initially bare 4H-SiC(11-20), after adsorbing 3.7 HCl per nm², removal of one surface atom as SiCl(g), 1.07 nm² cell by RPBE//r2SCAN+rVV10 (remark: not checked against measurements; an upper bound) → removal energy (at the easiest site found, with any ligands taken from the surface) 7.63 eV
GaP, O substitutional on P next to a N substitutional on P (O_P–N_P), charge 0, spin 1/2, about Cs symmetry, nucleus: Ga with 1 N at 2.05 Å and 2 P at 2.43 Å, with the most spin by PBEsol on HSE06 geometries → net spin on the atom (in its Voronoi cell) 0.349 electrons
TaC (Fm-3m), S trapped at a vacancy of Ta, S next to 5 Ta and 6 C, host C displaced off the lattice sites by RPBE on rescaled r2SCAN geometries (remark: not checked against measurements; the small cell strains the interstitial, raising its energy) → binding energy of interstitial S to the vacancy (positive if they attract, without zero-point energy) 4.27 eV, binding energy of interstitial S to the vacancy (positive if they attract, with zero-point energy from r2SCAN) 4.27 eV
bare (111)-oriented platinum surface, surface Pt atom (bonded to 9 Pt, and to C of the adsorbate; 0.2 Å above the adsorbate-free surface's top heavy atom; one of 3 alike) beside the adsorbed product of the step CCTBA → CO* + C11H10Co2O5* (CCTBA dissociates at its Co-C bond), adsorbed at a surface density of 0.94 × 10¹⁴ per cm² by r2SCAN ΔSCF on r2SCAN+rVV10 geometries (remark: its lab check passed, but had no case like this; the program warned about the relaxation's electronic state; the product may have lower forms) → core-level Pt 4f7/2 binding energy (from the Fermi level, calibrated to one measured line) 71.75 eV, core-level Pt 4f7/2 binding-energy shift (relative to the substrate's own line) 0.69 eV, initial-state part of the Pt 4f7/2 shift (relative to the substrate's own line) 0.32 eV, final-state (screening) part of the Pt 4f7/2 shift (relative to the substrate's own line) 0.37 eV
initially bare GaAs(110), then modified (added Cl: 1.5 per nm²), recoil ejection of AsCl from the surface, kick along the outward normal to the group AsCl as a whole, which has 3 As-Ga bonds to the surface and whose As lies 1.99 Å below the highest atom, 1.35 nm² cell at 0 K by r2SCAN+rVV10 on r2SCAN geometries (remark: not checked against measurements) → frozen-atom removal energy (to take neutral AsCl far away with every atom frozen) 4.92 eV
amorphous phase of In-Ga-Zn-O with 10:1:1 cation stoichiometry, In atom (bonded to 6 O; 2.89 Å from the defect) at interstitial H (charge +1; as a hydroxyl; nearest metals In at 2.8 Å, In at 2.9 Å, In at 2.9 Å, In at 3.0 Å and In at 3.0 Å) by r²SCAN (remark: not checked against measurements; a learned potential made the glass; includes a lasting rearrangement of the glass; without the cell's charged background, about 0.2 eV higher per unit of positive charge; with the core hole its sign may differ) → initial-state In 1s binding-energy shift (relative to its element's mean in the defect-free film) -0.53 eV, initial-state In 1s binding-energy shift (relative to the same atom without the defect) -0.07 eV
Mn at the Σ = 9 (114)[1-10] symmetric tilt grain boundary in fcc Ir, solute in place of Ir, solute density per area 0.8 nm⁻² by r2SCAN + Landauer transport (remark: this method missed its lab check on pure metals' clean boundaries; a lower structure may exist; what a magnetic solute adds depends strongly on the functional; may not be converged) → specific resistance of one spin channel alone (spin up) 1.15 fΩ m², specific resistance of one spin channel alone (spin down) 1.16 fΩ m²
Ge(111) with every top Ge atom bearing a single F, etch step Cl2(g) → Cl (on its neighbour Ge) + Cl (on the site's own Ge), with the surface's Ge-Ge (the named bond) parted (the first reaction of Cl2 near the Ge-Ge back bond of (*Ge)2GeF2; once the site has reacted with 1 F2), periodic surface cell, 1.25 nm² in area by HSE06-D3(BJ)//r2SCAN+rVV10 with a ωB97M-V cluster correction (remark: not checked against measurements; an adsorbed atom starts beneath the surface) → adsorption energy before reaction (negative if bound) -0.22 eV, reaction energy (from the separated reactants to the product) -1.49 eV
individual S atom on a defect-free, free-standing trigonal prismatic (1H) WSe2 monolayer by r2SCAN+rVV10 (remark: r2SCAN+rVV10 missed the one such barrier measured; bonds of the sheet break open; the guest pulls one of the sheet's atoms from its place; a trap on the path costs more to leave; the atom probably desorbs more easily than it passes) → barrier to pass through the sheet from where it lands 4.03 eV
O vacancy near the interface of HfO2/SiO2 on Si(001) (model 2), d = 0.3 Å on the amorphous HfO2 side of interface 3 (second SiO2/HfO2 interface), coordinated by 3 Hf by r²SCAN (remark: one site in one model; a metastable level in HSE06; the same calculation in HSE06 missed its lab check) → transition level above valence band of Si (+1/0) 0.47 eV
reaction Si(OCH3)4(g) + SiH3N(CH3)2(g) → Si(N(CH3)2)(OCH3)3(g) + SiH3OCH3(g) (ligand exchange) by ωB97X-D3(BJ) → reaction entropy at 298 K and 1 bar 4.4 J/(mol K), zero-point contribution to the reaction enthalpy 0.0 kJ/mol
alpha-Al2O3 (R-3c), Ru on Al's site, charge +2, spin 3/2, about C3 symmetry by r2SCAN on HSE06 geometries → net spin on all the Al atoms 0.05 electrons, net spin on all the O atoms 0.95 electrons, net spin on all the Ru atoms 2.00 electrons
amorphous Ga-Zn-O with Ga:Zn = 1:1, Zn atom (neighbours O at 1.87, 1.96 and 1.96 Å; nearest metal Zn at 2.91 Å; 2.21 Å from the defect) at an O vacancy holding one H (charge 0; as H on metal; the missing O was bonded to 2 Ga and 2 Zn; nearest metals Ga at 1.7 Å, Ga at 1.9 Å, Zn at 2.2 Å, Zn at 2.4 Å and Zn at 3.5 Å) by r²SCAN (remark: not checked against measurements; a learned potential made the glass; the isotropic part lacks core polarization; this form is never the stable one in HSE06) → isotropic ⁶⁷Zn hyperfine coupling 59.0 MHz, principal ⁶⁷Zn hyperfine value (smallest in size) 50.3 MHz, principal ⁶⁷Zn hyperfine value (middle in size) 56.4 MHz, principal ⁶⁷Zn hyperfine value (largest in size) 70.3 MHz
m-HfO2(001) on a-SiO2, O atom (bonded to 1 Al at 1.81 Å and 2 Hf at 2.16 to 2.33 Å; bonded to the added Al; 1.9 Å into the monoclinic HfO2 from the interface) at an O vacancy with 2 Al in place of 2 Hf beside it (charge 0; 1.3 Å into the monoclinic HfO2 from the interface) in a stack by HSE06 ΔSCF (remark: atoms' shifts narrowly missed their lab check; one small model of the interface) → core-level O 1s binding-energy shift (relative to the same atom without the defect) -0.08 eV
amorphous In-Zn-O with In:Zn = 2:1, Zn atom (bonded to 4 O; 3.74 Å from the defect) at an O vacancy holding one H (charge +1; as H on metal; the missing O was bonded to 3 In and 1 Zn; nearest metals In at 2.1 Å, Zn at 2.4 Å, In at 2.6 Å, In at 2.7 Å and In at 3.0 Å) by r²SCAN (remark: not checked against measurements; a learned potential made the glass; includes a lasting rearrangement of the glass; without the cell's charged background, about 0.2 eV higher per unit of positive charge; with the core hole its sign may differ) → initial-state Zn 1s binding-energy shift (relative to its element's mean in the defect-free film) -0.07 eV, initial-state Zn 1s binding-energy shift (relative to the same atom without the defect) 0.15 eV
Al(111) with no preadsorbed species, band of the antisymmetric N-C stretch of CH3 bonded to N (mixed with the rock of CH3 bonded to N; the lower in wavenumber of 2 such; one mode per cell) at the reacting site after the step Hf(NMe2)4 → Hf(NMe2)3* + NMe2*, computational cell 1.1 nm² in area by rev-vdW-DF2 (remark: the product may have lower forms) → mean length of the stretching bonds 1.481 Å